Simulation summary

FeZr(BO3)2 in R-3, #148
functional: PBE
crystallographic density Dx: 4.25 g cm⁻³
signed distance to the hull of all other phases (positive above): 73 meV per atom
atomisation energy per atom: 6.60 eV atom⁻¹

Na3Zn2IrO6 in C2/m, #12
functional: r2SCAN
crystallographic density Dx: 6.23 g cm⁻³
signed distance to the hull of all other phases (positive above): 23 meV per atom
atomisation energy per atom: 4.03 eV atom⁻¹
total density of states (TDOS) at EF: 0.11 per eV per atom